In substituting for Cd (In(Cd)) in trigonal Mg₂CdZn₃O₆ (space group P3m1) (1 out of 4) was studied in GGA-PBE, where its unit-cell edge length a equals 3.105 Å, its lattice constant c equals 15.27 Å, its avg. dopant–NN distance (6 neighbors) equals 2.284 Å and its atomic volume change ΔΩ/Ω0 equals 0.717 %.
Within r2SCAN+D3(BJ), defect chalcopyrite mercury gallium telluride is found to have a calculated largest energy gap near the Fermi level of 1.125 eV and a calculated energy separation between the highest filled and lowest empty states of 1.125 eV.
Within PW91, hexagonal hafnium mononitride (space group P6₃/mmc) (remark: doubtful) is found to have an average electron speed at the Fermi level of 5.102 10⁵ m/s.
a (112̄0)-oriented hexagonal AgAl₃ surface (space group P6̄m2) (7.2-Å-thick slab) was studied in r²SCAN, where its calculated E_gap equals 0.00 eV.
Within DFT-LDA, hexagonal molybdenum mononitride (space group P6₃/mmc) is found to have an E_f of -0.80 eV atom⁻¹. Measurements on MoN (phase not stated) find a formation enthalpy of -70 kJ/mol.
Within r²SCAN, a (110)-oriented chalcopyrite cadmium germanium arsenide surface (space group I4̄2d) (16.8-Å-thick slab) is found to have a surface energy γ of 0.59 J/m^2.
trigonal HfNbAlC (space group P3̄m1) was studied in PET-OMAD-S (machine-learned potential), where its E_f equals -0.64 eV atom⁻¹.
Within GGA-PBE, a neutral H interstitial in Ti5Ge3 (space group P63/mcm) (32-atom cell) is found to have a DOS within ~0.4 eV of EF of 0.766 states/eV per atom.
Within DFT-LDA, tetragonal ordered EuS₀.₅Te₀.₅ (space group P4/mmm) is found to have a DOS within ~0.2 eV of EF of 0.714 states/eV per atom, an average electron speed at the Fermi level of 1.324 10⁵ m/s, a DOS spin polarization near EF of 81.40 % and a largest on-site spin moment of 6.790 Bohr magnetons.
Within GGA-PBE, a (110)-oriented tetragonal Sc₂InN₃ surface (space group I4/mmm) (6.9-Å-thick slab) is found to have a surface energy γ of 0.96 J/m^2.
Within GGA-PBEsol, a (112̄0)-oriented rhombohedral PbSiGe₂ surface (space group R3m) (6.3-Å-thick slab) is found to have a surface energy γ of 0.66 J/m^2.
monoclinic zinc metasilicate (space group C2/m) was studied in PBEsol+D3(BJ) (remark: doubtful: it includes the strain energy of another functional's geometry), where its E_f equals -2.18 eV atom⁻¹. As measured, ZnSiO3 (phase not stated) has a formation enthalpy of -1260 kJ/mol, or -2.612 eV/atom (298 K).
As substituting for S (As(S)) (site 1 of 3) in trigonal NbWS₃Te (space group P3m1) (1 out of 12) was studied in PBE+D3(BJ), where its unit-cell edge length a equals 3.231 Å, its lattice constant c equals 12.78 Å, its avg. dopant–NN distance (3 neighbors) equals 2.566 Å and its atomic volume change ΔΩ/Ω0 equals 0.615 %.
tetragonal TaWO₄ (space group P4̄2₁m) was studied in SevenNet-l3i5 (machine-learned potential) (remark: doubtful: it relaxed to a cell whose proportions differ from the given one's by over 8%), where its bulk modulus B0 equals 212 GPa.
a (010)-oriented Pt2Mo-type VNi₂ surface (3.6-Å-thick slab) was studied in GGA-PBEsol, where its DOS within ~0.2 eV of EF equals 1.544 states/eV per atom, its DOS spin polarization near EF equals 2.42 % and its largest on-site spin moment equals 1.367 Bohr magnetons.
A neutral Ti vacancy in Hf2ZrTiO8 (space group I-4) (48-atom cell, from the pure elements) was studied in PW91 (remark: doubtful: it includes the strain energy of another functional's geometry), where its defect formation energy equals 14.94 eV.
The (11-20) surface of FeCo2 (space group P-6m2) (7.3 Å film) was studied in GGA-PBEsol, where its mean NN distance equals 2.361 Å, its slab thickness d between the centres of the outermost atoms equals 6.446 Å and its min. internuclear distance equals 2.317 Å.
Within MACE-MPA-0 (machine-learned potential), the (100) surface of Zr3Ga2 (space group P4/mbm) (10.9 Å film) is found to have a surface energy γ of 1.78 J/m^2.
Within HSE06@PBE, tetradymite-type Sb2SeTe2 (space group R-3m) (remark: doubtful: the step to a band edge, which was taken from another method's bands, may not hold here) is found to have a calculated energy separation between the highest filled and lowest empty states of 0.000 eV.
The (001) surface of ZrTiO4 (space group P2/c) (10.2 Å film) was studied in WC (remark: doubtful: it includes the strain energy of another functional's geometry), where its surface energy γ equals 1.16 J/m^2.
Within PBEsol+D3(BJ), monoclinic In₃Al₂GaS₂Se₄ (space group Cm) (remark: doubtful: it includes the strain energy of another functional's geometry) is found to have a ΔE_mix vs. Cm In₃Ga₃S₂Se₄ and Cm In₃Al₃S₂Se₄ of -0.646 meV atom⁻¹.
a (110)-oriented cubic LiPd₂Cu surface (space group Fm3̄m) (4.2-Å-thick slab) was studied in DFT-LDA, where its work function Φ equals 4.69 eV.
Sb substituting for Se (site 4 of 7) in In7GaTeSe7 (space group P3m1) (1 in 28) was studied in PBE+D3(BJ), where its substitutional energy equals 1.92 eV.
a (110)-oriented c-boron arsenide surface (8.5-Å-thick slab) was studied in GGA-PBEsol, where its mean NN distance equals 2.033 Å, its slab thickness d between the centres of the outermost atoms equals 7.113 Å and its min. internuclear distance equals 2.002 Å.
Within GGA-PBEsol, a (101̄0)-oriented hexagonal PtTe surface (space group P6₃/mmc) (7.3-Å-thick slab) is found to have a mean NN distance of 2.742 Å, a slab thickness d between the centres of the outermost atoms of 5.805 Å and a min. internuclear distance of 2.734 Å.
a (001)-oriented cubic potassium hydride surface (space group Fm3̄m) (22.4-Å-thick slab) was studied in r2SCAN+D3(BJ), where its ionization potential (IP) equals 4.04 eV.
Ge3N4 (space group I-43d) was studied in GGA-PBE, where its calculated largest energy gap near the Fermi level equals 1.480 eV and its calculated energy separation between the highest filled and lowest empty states equals 1.480 eV.
Within GGA-PBE, Ca substituting for Sr (Ca(Sr)) in rhombohedral SrHfC₃N₆ (space group R3) (1 out of 4) (remark: doubtful: it includes the strain energy of another functional's geometry) is found to have a substitutional energy of 0.23 eV.
MgZr2TiBi2 (space group Immm) was studied in GGA-PBE, where its unit-cell edge length a equals 4.176 Å, its unit-cell edge length b equals 4.439 Å, its lattice constant c equals 14.93 Å, its mass per unit volume equals 8.075 g cm⁻³, its mean NN distance equals 2.993 Å and its min. internuclear distance equals 2.970 Å.
Within GGA-PBEsol, tetragonal ordered CdSe₀.₅S₀.₅ (space group P4/mmm) is found to have a bulk modulus B0 of 79 GPa.
An isolated sheet of Hf₃S₅Se was studied in HSE, where its EA equals 4.85 eV.
Within GGA-PBE, orthorhombic calcium orthostannate (space group Pbam) is found to have an E_f of -2.47 eV atom⁻¹.